{"compound": "a-In-Zn-O (cation ratio In:Zn = 1:5)", "system": "Zn atom (bonded to 3 O; to 4 O without the defect; 2.76 Å from the defect) at an O vacancy holding one H (charge +1; as H on metal; the missing O was bonded to 1 In and 3 Zn; nearest metals Zn at 1.9 Å, Zn at 2.0 Å, In at 2.4 Å, Zn at 2.8 Å and Zn at 3.1 Å)", "method": "HSE06 on r²SCAN geometries", "remark": "such values missed their lab check; a learned potential made the glass", "⁶⁷Zn quadrupolar coupling constant C_Q [MHz]": 48.5}